Computed values

| compound | symmetry | case | method | remark | result |
|---|---|---|---|---|---|
| reaction TiI4* + SiI3* → TiI3* + SiI4* on Si-terminated TiSi(210) (axes b < c < a) | - | - | r2SCAN+rVV10//rev-vdW-DF2 | this method puts whole depositions too far uphill; an adsorbate has partly split | surface reaction energy ΔE, each adsorbate in its own cell 0.04 eV |
| hydroxylated α-Al2O3(0001), with 15.3 bridging OH per nm² | - | band of the O-H stretch of hydrogen-bonded OH bonded to two Al and Hf (2 modes per cell) at the reacting site before the step O-HfCl3* + H2O → O-HfCl2(OH)* + HCl (earlier: HfCl4 binds at O-H and loses Cl as HCl), 1.4 nm² cell | PBEsol | not checked against measurements | surface-normal component of the infrared intensity per cell 15 km/mol |
| surface reaction CH₃OH(ad) → CH₃O(ad) + H(ad) on ethylbenzene-modified Ru(0001) (1.3 molecules nm⁻²) | - | 1.59 nm² cell, PhEt: ethylbenzene | harmonic transition-state theory on optB88-vdW//rev-vdW-DF2 | the same calculation in rev-vdW-DF2 missed its lab check on clean surfaces' barriers; any barrier to entering the layer is left out | log10(sr) at 300 °C, with sr the reactive sticking coefficient without blocking by the layer -1.4 |
| cubic AsGa | No. 216 | intrinsic stacking fault on (111), biaxially stretched by 2% in the plane | LDA on r2SCAN geometries | - | change in electron potential energy across the fault in the direction of the cation face 0.003 eV |
| gas-phase reaction SiH3Ph → SiH2 + C6H6 | - | - | PBE0-D3(BJ) | not checked against measurements | ΔH_rxn at 298 K 236.0 kJ/mol; molar reaction entropy Δ_rS_m at 298 K and 1 bar 140 J/(mol K) |
| CH₂C(C)CH/Mo(111) adsorption system | - | - | r2SCAN+rVV10//rev-vdW-DF2 | the same calculation in rev-vdW-DF2 missed its lab check | formation energy ΔEf with respect to gaseous CH₄ and H₂ 3.37 eV |
| the reaction Al(CH3CH(CH2)CH3)3I* → Al(CH3CH(CH2)CH3)2I* + CH3CH(CH2)CH3* on Al/Sc-terminated Al3Sc(111) | - | - | harmonic transition-state theory on optB88-vdW//rev-vdW-DF2 | the same calculation in rev-vdW-DF2 missed its lab check on barriers; an adsorbate has partly split | base-10 logarithm of the forward reaction rate constant in s⁻¹ at 200 °C 6.4; base-10 logarithm of the forward reaction rate constant in s⁻¹ at 300 °C 7.4; base-10 logarithm of the forward reaction rate constant in s⁻¹ at 400 °C 8.1; log10 of the reverse rate coefficient in s⁻¹ per surface site at 300 °C, for unit coverages of the reacting species 3.2 |
| bare amorphous InGaZnO4 | - | F atom (bonded to Mo, and to Zn of the surface) of intact adsorbed MoF6, coverage 0.86 per nm² | r2SCAN on r2SCAN+rVV10 geometries | one small patch, and a learned potential made the glass; partly dissociated, with a bond stretched by over 18%; a bond of the surface opens | Bader charge on F in the ground state -0.65 e; q_Bader(F) with the core hole (hole charge included) 0.01 e; adsorbate's uptake of Bader electrons in response to core ionisation (overstates the charge transfer) 0.22 |
| monoclinic HfO2(010) between W(110) electrodes | - | O atom (bonded to 2 W at 2.08 to 2.29 Å and 2 Hf at 2.08 to 2.32 Å; 1.7 Å into the monoclinic HfO2(010) from the electrode's outer plane) in a stack | r2SCAN | one small model of the interface | Bader charge on O in the ground state -1.33 e; on-site electron population difference, core-hole state minus ground state, in bands within ~1 eV of EF -0.04 |
| antipolar orthorhombic (Pbca) HfO2 with Sr on 3.12% of the cation sites and compensating vacancies on 1.56% of the O sites | - | clamped to the polar phase's (111) plane at +1% biaxial strain, in its own lowest orientation, one quasi-random Hf31SrO63 cell | HSE06 on r2SCAN+rVV10 geometries | not checked against measurements | computed bandgap energy (counting any defect levels) 5.88 eV |
| absorbed moisture (a single H2O, molecular or as two -OH groups) in amorphous indium-gallium-zinc oxide with a metal atom ratio of 3:1:2 | - | charge 0, as two hydroxyls, with O bonded to Zn at 2.05 Å, In at 2.23 Å, In at 2.36 Å, and O bonded to In at 2.07 Å, In at 2.15 Å | r2SCAN | a learned potential made the glass | harmonic wavenumber of the highest localised defect vibration (host immobilised) 3653 cm^-1; average Bader charge of those O atoms -1.27 e |
| antipolar o-HfO₂ (Pbca) with Ti substituted at 6.25% of the cation sites | - | in-plane cell vectors of the polar phase's (001) plane scaled by -2% biaxial strain, own orientation of lowest energy, one special quasi-random Hf₃₀Ti₂O₆₄ cell | PBEsol | not checked against measurements | energy relative to the polar orthorhombic Pca2_1 film -41.4 meV per formula unit |
| clean TiN(100) surface | - | trichloro(cyclopentadienyl)hafnium adsorbed, surface cell area 1.16 nm² | transition-state theory on rev-vdW-DF2//r2SCAN+rVV10 | not checked against measurements | Arrhenius activation energy for molecular desorption (250 °C) 2.14 eV; log10 k_des (k_des in s⁻¹) for desorption of the intact molecule at 150 °C -6.1; log10 k_des (k_des in s⁻¹) for desorption of the intact molecule at 250 °C -1.2; log10 k_des (k_des in s⁻¹) for desorption of the intact molecule at 350 °C 2.1; log10 k_des (k_des in s⁻¹) for desorption of the intact molecule at 450 °C 4.5 |
| gas-phase ion-pair formation e⁻ + SiH3(nBu) → SiH3⁻ + nBu⁺ (rearranged) + e⁻ | - | - | CCSD(T)//ωB97X-D3(BJ) | not checked against measurements | Eth (thermochemical, 0 K) 9.37 eV |
| initially bare cubic TaN(100), after replacing 10.4 N per nm² by O | - | reaction N(surface) + 1/2 O2(g) → O(surface) + 1/2 N2(g), 0.77 nm² supercell | rev-vdW-DF2//r2SCAN+rVV10 | not checked against measurements; a rebuilt layer, which a real surface needn't reach; the starting surface has a lower form | mean energy of reaction for building up this coverage from zero -2.55 eV |
| Br-covered Cu(110) at a coverage of 11.2 Br atoms/nm², starting from the clean surface | - | reaction Br(g) → Br(surface), 0.72 nm² supercell | rev-vdW-DF2//r2SCAN+rVV10 | r2SCAN+rVV10 missed its lab check; a rebuilt layer, which a real surface needn't reach | mean energy of reaction for building up this coverage from zero -2.73 eV |
| reaction HI* → H* + I* on Al-terminated θ-CuAl2(001) precovered with 13.7 O per nm² | - | supercell area of 1.46 nm² | harmonic transition-state theory on r2SCAN+rVV10//rev-vdW-DF2 | the same calculation in rev-vdW-DF2 missed its lab check on clean surfaces' barriers; the surface itself rearranges; the layer rearranges into a lower form than its reference; an adsorbed state may be short-lived; the layer has a lower arrangement that the search missed; the barrier may be far too high, as the path may not begin at the reactant's lowest pose; the saddle has no imaginary mode on a rigid slab; counts from the reactant's rearranged layer; the top may be too high, as its layer is in a higher form than the reactant's; may include a further rebuilding of the surface; the saddle is mainly another motion than the bond's breaking | base-10 logarithm of the forward reaction rate constant in s⁻¹ at 200 °C 1.8; base-10 logarithm of the forward reaction rate constant in s⁻¹ at 300 °C 3.6; base-10 logarithm of the forward reaction rate constant in s⁻¹ at 400 °C 4.9 |
| clean W(110) | - | reaction Hhfac → hfac* + H* (by O-H scission; Hhfac = hexafluoroacetylacetone (enol)), surface cell area 1.13 nm² | RPBE//r2SCAN+rVV10 | r2SCAN+rVV10 missed its lab check on barriers | energy barrier with respect to the adsorbed state 0.99 eV; apparent barrier (transition state vs. separated reactants) -0.12 eV |
| metal-ferroelectric-metal stack of (111)-oriented Pca2_1 HfO₂ and Si-terminated CoSi₂(111) at zero bias | - | 6 cation planes thick, fluorite-type CoSi2 strained to fit the film, abrupt single-domain model, polarization counted from cubic fluorite, at the interface that the polarization points toward | r2SCAN+rVV10 | not checked against measurements; the electrode is strained by up to 5.3% | interfacial Hf–Co contact density (Hf in the film, Co in the electrode) 8.9 per nm²; length of the shortest contact between hafnium in the film and cobalt in the electrode 3.08 Å; mean separation of film Hf and electrode Co atoms in contact across the interface 3.34 Å |
| amorphous oxide with a metal composition of In:Ga:Zn = 2:1:1 | - | O atom (neighbours Zn at 2.03 Å (which has 4 O), Zn at 2.03 Å (4 O), In at 2.13 Å (6 O), In at 2.25 Å (6 O)), undefected host, quenched structure no. 4, broadening width 1 eV, energies corrected to reproduce the experimental peak in ZnO | r2SCAN with half a core hole | not checked against measurements; a learned potential made the glass | O K-edge XANES peak height (absolute cross section, peak 1 of 3) 0.87 Mb; O K-edge absorption cross section at the 2nd of 3 peaks 1.18 Mb; maximum cross-section of the 3rd of 3 peaks in the O K-edge absorption spectrum 0.42 Mb |
| hydrogen-terminated germanium (110) with one Ge-H bond per top-layer atom | - | etch step (*Ge)(*GeH)2GeH + H2O(g) + H2O(g) → (*GeH)2GeH(OH) + *GeH + H2O(g) (H2O breaking the Ge-Ge back bond, with a second H2O as the proton's relay), cell area 1.36 nm² | rev-vdW-DF2//r2SCAN+rVV10 | not checked against measurements | E_coads (both molecules before reaction, negative when bound) -0.50 eV; ΣE(isolated products) − ΣE(isolated reactants) 0.53 eV; reaction energy from separated reactants to separated products at the most favorable site found 0.48 eV; reaction energy ΔEr (free reactants to adsorbed products, desorption excluded) 0.46 eV; desorption energy of the gas-phase product 0.07 eV |
| amorphous In-Ga-Zn oxide (In:Ga:Zn = 2:1:2) | - | 28 Zn atoms, defect-free, quenched sample 2 | LAK on r2SCAN geometries | such values missed their lab check; a learned potential made the glass | mean absolute C_Q(⁶⁷Zn) (all sites) 21.8 MHz; mean absolute ⁶⁷Zn quadrupolar coupling constant C_Q over the 22 sites coordinated by 4 O atoms 23.3 MHz; mean absolute ⁶⁷Zn quadrupolar coupling constant C_Q over the 6 sites coordinated by 5 O atoms 16.4 MHz |
| amorphous In-Ga-Zn oxide (In:Ga:Zn = 3:1:1) | - | O atom (bonded to 1 In and 2 Ga; 3.05 Å from the defect) at an O vacancy (charge 0; the missing O was bonded to 3 In; nearest metals In at 1.7 Å, In at 1.8 Å, In at 2.2 Å, In at 3.2 Å and Ga at 3.6 Å) | r2SCAN | not checked against measurements; a learned potential made the glass; with the core hole its sign may differ | initial-state O 1s binding energy relative to the average for oxygen in the defect-free film -0.07 eV; initial-state O 1s core-level binding energy shift relative to the same atom in the defect-free structure 0.12 eV |
| scandium- and tantalum-codoped Hf₀.₅Zr₀.₅O₂, space group Pbcn (No. 60), cation-site fractions 3.12% Sc and 3.12% Ta | - | fully relaxed, single Hf₁₅Zr₁₅ScTaO₆₄ SQS | r2SCAN+rVV10 | - | V/N_cation 36.55 Å³ |
| clean m-HfO₂(001) | - | surface Hf atom (bonded to 5 O, and to O of the adsorbate; 0.9 Å below the adsorbate-free surface's top heavy atom; one of 2 alike) beside reacted H2O (split into OH (on Hf) and H (on O)), θ = 0.95 nm⁻² | r2SCAN+rVV10 | the surface is metastable, as it has a lower form; other products may be lower | distance from Hf to its nearest bonded O neighbour 2.00 Å; longest Hf–O bond 2.23 Å; bond length between surface Hf and adsorbate O 2.21 Å |
| gaseous InMePh | - | name: methyl(phenyl)indium | CCSD(T)//ωB97X-D3(BJ) | not checked against measurements | vertical ionization potential 6.82 eV; AIE 5.81 eV; VEA 1.15 eV; adiabatic EA 1.63 eV; anion vertical detachment energy 1.91 eV |
| an isolated pair of neutral S and Pb atoms | - | lowest electronic state found, relative to the separate atoms | scalar-relativistic CCSD(T) | not checked against measurements; lacks spin-orbit coupling, which matters here | E_int at R = 1 Å 155.1 eV; E_int at R = 1.1 Å 101.1 eV; E_int at R = 1.2 Å 66.48 eV; E_int at R = 1.3 Å 43.39 eV; E_int at R = 1.4 Å 27.55 eV; E_int at R = 1.5 Å 16.59 eV |
| atomic N on beta-Si₃N₄(0001) with 6.0 NH₂/nm² and 6.0 NH/nm² | - | θ = 0.67 nm⁻² | rev-vdW-DF2//r2SCAN+rVV10 | not checked against measurements; at best metastable, as a reacted form is lower in r2SCAN+rVV10; a bond of the surface opens | adsorption energy E_ads (negative = exothermic) -1.70 eV; adsorption energy relative to ½ N₂ 3.45 eV |
| splitting of a free Hf(O)H molecule into neutral HfO and H fragments | - | - | r2SCAN-D4//ωB97X-D3(BJ) | not checked against measurements | 0 K bond dissociation energy 2.66 eV |
| the reaction SiHCl* → SiCl* + H* on Si-terminated MnP-type RhSi(011) (axes b < a < c) | - | - | optB88-vdW//rev-vdW-DF2 | the same calculation in rev-vdW-DF2 missed its lab check | transition-state energy relative to the adsorbed reactant 0.57 eV |
| Si | Fd-3m | coherent twin boundary on (111), under 2% tensile biaxial strain in the plane, repeated every 34 Å | TASK on r2SCAN geometries | not checked against measurements; a shift away from the gap comes only from the repetition | computed BGN -0.027 eV; valence-band offset relative to the perfect crystal (positive when the edge is higher) -0.006 eV; ΔEc relative to the perfect crystal (positive = higher in energy) 0.021 eV |
| the reaction CH3CH(CH3)OH* → CH3C(CH3)OH* + H* on Ir(111) | - | - | optB88-vdW//rev-vdW-DF2 | the same calculation in rev-vdW-DF2 missed its lab check | transition-state energy relative to the adsorbed reactant 0.86 eV; ETS − E(gas-phase reactant) -0.05 eV |